DFT results

According to PBEsol+D3(BJ), AgBS2 (No. 122) (ε_biax = -2% in the (001) plane) has a theoretical smallest direct gap of 2.145 eV.
At the MACE-MPA-0 (machine-learned potential) level, LiScTe2 (No. 164) shows a volume of 26.0 Å³/atom.
According to PET-OMat-S (machine-learned potential), NiCu2Si (No. 119) has a shear modulus (Hill average) of 50.24 GPa, a Young's modulus (Hill average) of 136.8 GPa, an elastic constant C11 of 195.9 GPa, an elastic constant C12 of 151.8 GPa, an elastic constant C13 of 144.7 GPa and an elastic constant C33 of 206.6 GPa.
At the HSE level, Cs2Na2OIBr (No. 107) shows a theoretical band gap of 2.79 eV.
According to AM05, Zn3AsBr3 (No. 6) has a theoretical smallest direct gap of 1.168 eV.
According to GGA-PBEsol, CsRbAu2H6 (No. 119) (remark: doubtful) has a mean electron mass of 0.33 m_e.
At the PET-OMat-S (machine-learned potential) level, LiIrBi2O6 (No. 146) (ε_biax = -1.2% in the (11-20) plane) shows a volume of 13.0 Å³/atom.
At the MACE-MPA-0 (machine-learned potential) level, CsCl2 (No. 139) (-0.5% [100] uniaxial strain) shows a volume of 42.8 Å³/atom.
According to SevenNet-l3i5 (machine-learned potential), ZrNbAl (No. 194) has a shear modulus (Hill average) of 17.72 GPa, a Young's modulus (Hill average) of 50.89 GPa, an elastic constant C11 of 174.9 GPa, an elastic constant C12 of 162.1 GPa, an elastic constant C13 of 67.53 GPa and an elastic constant C33 of 244.6 GPa.
At the GGA-PBEsol level, Ca2YLuCo4Ge4 (No. 12) shows an energy of formation of -0.49 eV/atom.
According to r²SCAN, chalcopyrite MgGeP2 has a volume of 22.0 Å³/atom.
At the optB86b-vdW level, In6P3AsSb2 (No. 156) (remark: doubtful: it includes the strain energy of another functional's geometry) shows an energy of formation of -0.10 eV/atom.
At the HISS level, Cs2MgI2Cl2 (No. 139) shows a volume of 37.2 Å³/atom.
At the PET-MAD-S 1.6+D3(BJ) (machine-learned potential) level, Fr2CdH4 (No. 139) ([001], [110] shear strain component = +5.4%) (remark: doubtful: it relaxed to a cell whose proportions differ from the given one's by over 8%) shows a lowest optical phonon at the zone centre (negative if imaginary) of -62.43 cm⁻¹.
According to PBEsol+SOC, FrRb3I4 (Cmmm) has a theoretical band gap of 3.26 eV.
According to GGA-PBEsol, L12 Ni3Fe ([110] axis strained by -3%, remaining dimensions unchanged) has a theoretical band gap of 0.00 eV.
According to vdW-DF2, Ir4NiSi2 (R-3m) (+4.5% biaxial strain in the (0001) plane, other dimensions held) has a density of states within about 0.2 eV of the Fermi level of 0.668 states/eV per atom.
At the MACE-MPA-0 (machine-learned potential) level, Sn6Si3Ge (R3m) (-1% uniaxial strain along [11-20]) (remark: without LO-TO splitting) shows a top optical phonon of 301 cm-1.
At the r²SCAN level, Pb5SnS2Te4 (No. 6) (ε_biax = -2.4% in the (100) plane) shows an energy relative to the unstrained cell of 5.550 meV/atom and a mean in-plane stress, positive in tension of -1.134 GPa.
At the PBEsol on HSE06 bands with spin–orbit coupling level, WMoS3Se (No. 156) shows an electron mobility at 300 K (mean over directions) of 233.2 cm²/(V s), an electron mobility at 300 K (in the basal plane) of 349.8 cm²/(V s), an electron mobility at 300 K (along c) of 0.056 cm²/(V s), an electron mobility at 300 K (along the stress) of 0.056 cm²/(V s), an electron mobility at 300 K (across the stress, on average) of 349.8 cm²/(V s) and a hole mobility at 300 K (mean over directions) of 333.6 cm²/(V s).
At the PBEsol+DMFT level, Ni3Al2Si (P4/mmm) shows a largest lasting moment of a d shell in the paramagnet of 0.027 μB, a largest instantaneous moment of a d shell of 0.936 μB and a mass enhancement of the quasiparticles of 1.120.
According to N12, CuAlI4 (No. 82) has a volume of 40.7 Å³/atom.
According to GGA-PBEsol, Sc2HfZn (No. 123) has an energy of formation of -0.18 eV/atom.
At the SevenNet-l3i5 (machine-learned potential) level, SnSe2O6 (No. 14) (ε_biax = +1.2% in the (100) plane) shows an energy relative to the unstrained cell of 0.592 meV/atom and a mean in-plane stress, positive in tension of 0.493 GPa.